According to PBEsol, Mn₂Li₅Ga [Pbam] (lattice parameters set to Mn₂Ag₅Ga values) has a net magnetic moment of 0.0 μB/atom.
According to PBEsol+SOC, Co₂B [I4/mcm] ((001)-layered antiferromagnetic order) has a net magnetic moment of 0.0 μB/atom. Experimentally, Co2B (I4/mcm) has a saturation moment per atom of 0.507 μB (printed per 3d atom).
According to PBEsol, TbPtC₂ [Amm2] (ε = +2% along [100], all other strain components zero) has a net magnetic moment of 1.4 μB/atom.
At the LDA level, B20 CrGe [P213] (at 9 GPa) shows a net magnetic moment of 0.3 μB/atom.
According to MS-B86bl, MnNi₂Li [Fm-3m] (lattice parameters set to MnPd₂Li values) has a net magnetic moment of 1.3 μB/atom.
At the HSE06 level, Rb₂CuCrI₆ [P-3m1] shows a net magnetic moment of 0.3 μB/atom.
At the HSE06 level, EuAgTeF [P4/nmm] (lattice parameters set to EuAgSeF values) shows a net magnetic moment of 1.8 μB/atom.
According to PBEsol+SOC, NdBiSbO₄Cl [I4/mmm] has a net magnetic moment of 0.4 μB/atom.